{"formula": "Sc3PtAl3Ge2", "sg": "P-62m, hexagonal", "xc": "r2SCAN meta-GGA", "absorption cross section per unit volume of a small sphere in water from 400 to 700 nm [μm²/μm³]": 12, "absorption cross section per unit volume of a small sphere in water from 700 to 1350 nm [μm²/μm³]": 4.2}
{"formula": "La3Pt7Cu2", "sg": "R-3m", "xc": "r2SCAN meta-GGA", "absorption cross section per unit volume of a small sphere in water from 400 to 700 nm [μm²/μm³]": 14, "absorption cross section per unit volume of a small sphere in water from 700 to 1350 nm [μm²/μm³]": 4.1}
{"formula": "Pt5ZnAs", "sg": "P4/mmm, tetragonal", "xc": "r2SCAN meta-GGA", "absorption cross section per unit volume of a small sphere in water from 400 to 700 nm [μm²/μm³]": 11, "absorption cross section per unit volume of a small sphere in water from 700 to 1350 nm [μm²/μm³]": 2.6}
{"formula": "La2TiIr3Si4", "sg": "P-4m2, tetragonal", "xc": "r2SCAN meta-GGA", "absorption cross section per unit volume of a small sphere in water from 400 to 700 nm [μm²/μm³]": 18, "absorption cross section per unit volume of a small sphere in water from 700 to 1350 nm [μm²/μm³]": 6.2}
{"formula": "CaMnCoSi2", "sg": "I-4m2, tetragonal", "xc": "r2SCAN meta-GGA", "absorption cross section per unit volume of a small sphere in water from 400 to 700 nm [μm²/μm³]": 16, "absorption cross section per unit volume of a small sphere in water from 700 to 1350 nm [μm²/μm³]": 5.7}
{"formula": "V6SiC3", "sg": "P21/m, monoclinic", "xc": "r2SCAN meta-GGA", "absorption cross section per unit volume of a small sphere in water from 400 to 700 nm [μm²/μm³]": 14, "absorption cross section per unit volume of a small sphere in water from 700 to 1350 nm [μm²/μm³]": 4.4}
{"formula": "MgAuAl", "sg": "P-62m, hexagonal", "xc": "r2SCAN meta-GGA", "absorption cross section per unit volume of a small sphere in water from 400 to 700 nm [μm²/μm³]": 16, "absorption cross section per unit volume of a small sphere in water from 700 to 1350 nm [μm²/μm³]": 2.3}
{"formula": "Ta2WRh", "sg": "P4/mmm, tetragonal", "xc": "r2SCAN meta-GGA", "absorption cross section per unit volume of a small sphere in water from 400 to 700 nm [μm²/μm³]": 10, "absorption cross section per unit volume of a small sphere in water from 700 to 1350 nm [μm²/μm³]": 3.5}
{"formula": "Mg5Pt6Zn", "sg": "Immm", "xc": "r2SCAN meta-GGA", "absorption cross section per unit volume of a small sphere in water from 400 to 700 nm [μm²/μm³]": 21, "absorption cross section per unit volume of a small sphere in water from 700 to 1350 nm [μm²/μm³]": 3.8}
{"formula": "CaPd4Pt2", "sg": "I4/mmm", "xc": "r2SCAN meta-GGA", "absorption cross section per unit volume of a small sphere in water from 400 to 700 nm [μm²/μm³]": 19, "absorption cross section per unit volume of a small sphere in water from 700 to 1350 nm [μm²/μm³]": 5.2}
{"formula": "LaY5P6", "sg": "C2/m, monoclinic", "xc": "r2SCAN meta-GGA", "absorption cross section per unit volume of a small sphere in water from 400 to 700 nm [μm²/μm³]": 12, "absorption cross section per unit volume of a small sphere in water from 700 to 1350 nm [μm²/μm³]": 4.2}
{"formula": "CaRhSb2", "sg": "P4/nmm, tetragonal", "xc": "r2SCAN meta-GGA", "absorption cross section per unit volume of a small sphere in water from 400 to 700 nm [μm²/μm³]": 24, "absorption cross section per unit volume of a small sphere in water from 700 to 1350 nm [μm²/μm³]": 4.7}
{"formula": "La2Ni4P3", "sg": "I-4m2, tetragonal", "xc": "r2SCAN meta-GGA", "absorption cross section per unit volume of a small sphere in water from 400 to 700 nm [μm²/μm³]": 15, "absorption cross section per unit volume of a small sphere in water from 700 to 1350 nm [μm²/μm³]": 5.4}
{"formula": "MgZr2C", "sg": "R-3m, rhombohedral", "xc": "r2SCAN meta-GGA", "absorption cross section per unit volume of a small sphere in water from 400 to 700 nm [μm²/μm³]": 19, "absorption cross section per unit volume of a small sphere in water from 700 to 1350 nm [μm²/μm³]": 5.3}
{"formula": "AuZn3", "sg": "P63/mmc, hexagonal", "xc": "r2SCAN meta-GGA", "absorption cross section per unit volume of a small sphere in water from 400 to 700 nm [μm²/μm³]": 8.9, "absorption cross section per unit volume of a small sphere in water from 700 to 1350 nm [μm²/μm³]": 7.1}
{"formula": "BaSrNi2P2", "sg": "P-3m1, trigonal", "xc": "r2SCAN meta-GGA", "absorption cross section per unit volume of a small sphere in water from 400 to 700 nm [μm²/μm³]": 31, "absorption cross section per unit volume of a small sphere in water from 700 to 1350 nm [μm²/μm³]": 7.5}
{"formula": "Ti6GaGe", "sg": "P-6m2, hexagonal", "xc": "r2SCAN meta-GGA", "absorption cross section per unit volume of a small sphere in water from 400 to 700 nm [μm²/μm³]": 15, "absorption cross section per unit volume of a small sphere in water from 700 to 1350 nm [μm²/μm³]": 5.0}
{"formula": "Ta7Nb5", "sg": "Immm, orthorhombic", "xc": "r2SCAN meta-GGA", "absorption cross section per unit volume of a small sphere in water from 400 to 700 nm [μm²/μm³]": 16, "absorption cross section per unit volume of a small sphere in water from 700 to 1350 nm [μm²/μm³]": 4.1}
{"formula": "NdMnGe", "sg": "P4/nmm", "xc": "r2SCAN meta-GGA", "absorption cross section per unit volume of a small sphere in water from 400 to 700 nm [μm²/μm³]": 14, "absorption cross section per unit volume of a small sphere in water from 700 to 1350 nm [μm²/μm³]": 3.7}
{"formula": "Ti3InGa2", "sg": "P4/mmm", "xc": "r2SCAN meta-GGA", "absorption cross section per unit volume of a small sphere in water from 400 to 700 nm [μm²/μm³]": 15, "absorption cross section per unit volume of a small sphere in water from 700 to 1350 nm [μm²/μm³]": 6.0}
{"formula": "Ti2Cu4Zn", "sg": "Immm, orthorhombic", "xc": "r2SCAN meta-GGA", "absorption cross section per unit volume of a small sphere in water from 400 to 700 nm [μm²/μm³]": 17, "absorption cross section per unit volume of a small sphere in water from 700 to 1350 nm [μm²/μm³]": 4.1}
{"formula": "VMoRh3", "sg": "C2/c, monoclinic", "xc": "r2SCAN meta-GGA", "absorption cross section per unit volume of a small sphere in water from 400 to 700 nm [μm²/μm³]": 6.6, "absorption cross section per unit volume of a small sphere in water from 700 to 1350 nm [μm²/μm³]": 2.8}
{"formula": "La2Pd4ZnGa3", "sg": "P-4m2, tetragonal", "xc": "r2SCAN meta-GGA", "absorption cross section per unit volume of a small sphere in water from 400 to 700 nm [μm²/μm³]": 27, "absorption cross section per unit volume of a small sphere in water from 700 to 1350 nm [μm²/μm³]": 5.4}
{"formula": "Ti2Ga2Al", "sg": "P4/m, tetragonal", "xc": "r2SCAN meta-GGA", "absorption cross section per unit volume of a small sphere in water from 400 to 700 nm [μm²/μm³]": 13, "absorption cross section per unit volume of a small sphere in water from 700 to 1350 nm [μm²/μm³]": 5.3}
{"formula": "Zr3SiO", "sg": "Cmcm, orthorhombic", "xc": "r2SCAN meta-GGA", "absorption cross section per unit volume of a small sphere in water from 400 to 700 nm [μm²/μm³]": 16, "absorption cross section per unit volume of a small sphere in water from 700 to 1350 nm [μm²/μm³]": 5.5}
{"formula": "Ag3Sc2GeSe6", "sg": "C2/m, monoclinic", "xc": "r2SCAN meta-GGA", "absorption cross section per unit volume of a small sphere in water from 400 to 700 nm [μm²/μm³]": 6.9, "absorption cross section per unit volume of a small sphere in water from 700 to 1350 nm [μm²/μm³]": 4.1}
{"formula": "Ba3SrZn4", "sg": "P4/mmm, tetragonal", "xc": "r2SCAN meta-GGA", "absorption cross section per unit volume of a small sphere in water from 400 to 700 nm [μm²/μm³]": 39, "absorption cross section per unit volume of a small sphere in water from 700 to 1350 nm [μm²/μm³]": 7.6}
{"formula": "NiPSe4", "sg": "C2/m, monoclinic", "xc": "r2SCAN+rVV10", "absorption cross section per unit volume of a small sphere in water from 400 to 700 nm [μm²/μm³]": 12, "absorption cross section per unit volume of a small sphere in water from 700 to 1350 nm [μm²/μm³]": 5.2}
{"formula": "Sc5W2C7", "sg": "Cmmm, orthorhombic", "xc": "r2SCAN meta-GGA", "absorption cross section per unit volume of a small sphere in water from 400 to 700 nm [μm²/μm³]": 12, "absorption cross section per unit volume of a small sphere in water from 700 to 1350 nm [μm²/μm³]": 6.1}
{"formula": "HfZr5Ga3", "sg": "P63/mcm", "xc": "r2SCAN meta-GGA", "absorption cross section per unit volume of a small sphere in water from 400 to 700 nm [μm²/μm³]": 12, "absorption cross section per unit volume of a small sphere in water from 700 to 1350 nm [μm²/μm³]": 5.6}
{"formula": "Ni4Sb3Se5", "sg": "R3, rhombohedral", "xc": "r2SCAN meta-GGA", "absorption cross section per unit volume of a small sphere in water from 400 to 700 nm [μm²/μm³]": 12, "absorption cross section per unit volume of a small sphere in water from 700 to 1350 nm [μm²/μm³]": 5.8}
{"formula": "AuSn2", "sg": "I4/mcm, tetragonal", "xc": "r2SCAN meta-GGA", "absorption cross section per unit volume of a small sphere in water from 400 to 700 nm [μm²/μm³]": 7.1, "absorption cross section per unit volume of a small sphere in water from 700 to 1350 nm [μm²/μm³]": 2.3}